DFT results

Compound; Functional; Remark; per-path rate constant for hopping in the lowest-barrier direction at 25 °C [s⁻¹]; per-path rate constant for hopping in the lowest-barrier direction at 100 °C [s⁻¹]; per-path rate constant for hopping in the lowest-barrier direction at 250 °C [s⁻¹]; per-path rate constant for hopping in the lowest-barrier direction at 400 °C [s⁻¹]
single iridium adatom on Ir(111) under a 3% biaxial compressive strain; transition-state theory on RPBE with r2SCAN+rVV10's prefactor; not checked against measurements; 5.5e+06; 7.2e+07; 1.4e+09; 6.9e+09
P_1 on monolayer MoS2; transition-state theory on PBEsol with r2SCAN+rVV10's prefactor; the same calculation in r2SCAN+rVV10 missed its lab check on barriers; 1.6e+06; 2.2e+07; 4.4e+08; 2.3e+09